{"formula": "MoReS2Te2", "sg": "Imm2", "case": "Cl_S defect (next to 2 Mo and 1 Re), 1/8 substitution", "xc": "r²SCAN", "substitutional energy [eV]": 0.6}
{"formula": "ordered Ge0.5Si0.5O2(100) surface", "sg": "Pmn21", "case": "thickness t = 7.0 Å", "xc": "PBEsol", "ionization potential (IP) [eV]": 6.9}
{"formula": "rutile WO2(100) surface", "case": "thickness t = 10.0 Å", "xc": "PBE", "mean nearest-neighbour distance [Å]": 1.945, "distance between the top and bottom atomic planes of the slab [Å]": 10.12, "shortest interatomic distance [Å]": 1.886}
{"formula": "InGaAlP3(11-20) surface", "sg": "P3m1", "case": "thickness t = 4.0 Å", "xc": "RPBE+D3", "electron affinity [eV]": 3.6}
{"formula": "GeSSe", "sg": "P3m1", "case": "sheet, 3 layers", "xc": "HSE06", "remark": "doubtful: the step to a band edge, which was taken from another method's bands, may not hold here", "ionization potential (IP) [eV]": 5.8}
{"formula": "CeLaAl2Si2", "sg": "Imm2", "xc": "PET-OMat-S (machine-learned potential)", "remark": "without LO-TO splitting", "maximum zone-center phonon frequency (no LO-TO splitting) [cm⁻¹]": 425}
{"formula": "TiO2(001) surface", "sg": "Pnma", "case": "thickness t = 18.1 Å", "experiment": "bulk TiO2 (phase not stated): band gap 3.2 eV (bulk)", "xc": "PBEsol", "calculated band gap Eg [eV]": 2.7}
{"formula": "Hf3Sb", "sg": "P63/mmc", "xc": "PBE", "remark": "without LO-TO splitting", "maximum zone-center phonon frequency (no LO-TO splitting) [cm⁻¹]": 151}
{"formula": "BiSbSeTe2", "sg": "C2/m", "case": "sheet, 1-layer", "xc": "PET-OMAD-S+D3(BJ) (machine-learned potential)", "formation energy per atom [eV/atom]": -0.1}
{"formula": "ScInSi2O7", "sg": "C2", "case": "Zn_In defect, 1/4 substitution", "xc": "SevenNet-l3i5 (machine-learned potential)", "substitutional energy [eV]": 1.7}
{"formula": "Bi2Te3", "sg": "R-3m", "case": "sheet, 3 ML", "xc": "PET-OMAD-S+D3(BJ) (machine-learned potential)", "cleavage energy Ecl [J/m2]": 0.7}
{"formula": "Ge2SbAuTe5", "sg": "P3m1", "case": "(11-20) surface, 4.3 Å film", "xc": "PET-OMat-S (machine-learned potential)", "surface energy γ [J/m2]": 0.1}